Simulation summary

[rev-vdW-DF2] clean AlN(10-10) surface, ordered monolayer of the carboxylic acid C12H25NO2 (R-COOH → RCOO* + H*, R = 11-aminoundecyl, H* on a surface anion), molecular coverage 4.32 nm⁻², 2 per periodic cell (remark: this kind of calculation missed its lab check; such changes were mostly too negative): work function shift ΔΦ on coating (vacuum-level step, excluding band bending) = -0.95 eV
[optB88-vdW on rev-vdW-DF2 geometries] clean anatase TiO2(101) surface, ordered monolayer of the phosphonic acid C12H24F3O3P (R-PO(OH)2 → RPO3H* + H*, R = 12,12,12-trifluorododecyl, H* on a surface anion), molecular coverage 3.88 nm⁻², 3 per periodic cell (remark: this kind of calculation missed its lab check; such changes were mostly too negative; protons moved, so the layer isn't quite the equation's product): work function shift ΔΦ on coating (vacuum-level step, excluding band bending) = -0.43 eV
[r²SCAN+rVV10 on rev-vdW-DF2 geometries] bare rutile SnO2(110), ordered monolayer of the phosphonic acid C12H11O3P (R-PO(OH)2 → RPO3H* + H*, R = biphenyl-4-yl, H* on a surface anion), molecular coverage 2.33 nm⁻², 1 per periodic cell (remark: this kind of calculation missed its lab check; sensitive to the slab's thickness; such changes were mostly too negative; protons moved, so the layer isn't quite the equation's product; may be far off, as the layer closes the slab's gap): work function shift ΔΦ on coating (vacuum-level step, excluding band bending) = -0.67 eV
[optB88-vdW on rev-vdW-DF2 geometries] 4H-polytype SiC(0001) with every topmost Si atom bearing one OH, ordered monolayer of the aminosilane C15H35NSi (O-H* + R-SiMe2(NMe2) → O-SiMe2R* + HNMe2, R = undecyl), molecular coverage 2.04 nm⁻², 1 per periodic cell (remark: this kind of calculation missed its lab check; on the hexagonally stacked one of this polytype's two terraces; such changes were mostly too negative; the uncoated slab has two close forms, which differ in work function): work function shift ΔΦ on coating (vacuum-level step, excluding band bending) = 0.04 eV